First-principles data

crystal & symmetry & case & method & remark & principal ¹³C hyperfine value (smallest in size) [MHz] & principal ¹³C hyperfine value (middle in size) [MHz] & principal ¹³C hyperfine value (largest in size) [MHz] & core-polarization part of the isotropic ¹³C hyperfine coupling [MHz] \\
\hline
4H-silicon carbide & - & interstitial molybdenum, 4H polytype, charge +3, spin 3/2, about C3v symmetry, nucleus: C with 4 Si at 1.84 to 1.90 Å, 3.97 Å from the atom with the most spin, mean of 3 alike & HSE06 & the ground state is unsure & 3.73 & 3.80 & 6.45 & -0.70 \\
carbon (C) & Fd3̄m & nitrogen-tin pair (N(C)–Sn(C)), charge 0, spin 1/2, about Cs symmetry, nucleus: C with 4 C at 1.53 to 1.55 Å, 2.34 Å from the atom with the most spin, mean of 2 alike & HSE06 & - & 37.4 & 37.7 & 48.5 & -2.76 \\